DFT results

Hf2CN (R-3m), neutral N-on-C antisite, 28-atom cell by PW91 => near-Fermi-level density of states (DOS, window half-width ≈ 0.4 eV) 0.234 states/eV per atom
Ta$_{2}$NbWMo$_{2}$ (Cmm2), point defect Sn$_\text{Nb}$, 1 in 4 by r2SCAN meta-GGA => near-Fermi-level density of states (DOS, window half-width ≈ 0.4 eV) 0.650 states/eV per atom
TiSSe, sheet by GGA-PBE => near-Fermi-level density of states (DOS, window half-width ≈ 0.4 eV) 0.240 states/eV per atom
W3Ge2Si4 (C2/m) by DFT-LDA => near-Fermi-level density of states (DOS, window half-width ≈ 0.4 eV) 0.189 states/eV per atom
NbW$_{2}$SnS$_{8}$ (P-6m2), point defect Se$_\text{S}$ (site 2 of 4), 1 in 24 by r2SCAN+rVV10 => near-Fermi-level density of states (DOS, window half-width ≈ 0.4 eV) 0.217 states/eV per atom
covellite copper(II) sulfide, point defect Ag$_\text{Cu}$ (3-fold site), 4.17% Ag by GGA-PBEsol => near-Fermi-level density of states (DOS, window half-width ≈ 0.4 eV) 0.306 states/eV per atom
VSnH (P-6m2) by AM05 => near-Fermi-level density of states (DOS, window half-width ≈ 0.4 eV) 0.838 states/eV per atom
VIr3 (I4/mmm), neutral Ir-on-V antisite, 32-atom cell by GGA-PBEsol => near-Fermi-level density of states (DOS, window half-width ≈ 0.4 eV) 0.820 states/eV per atom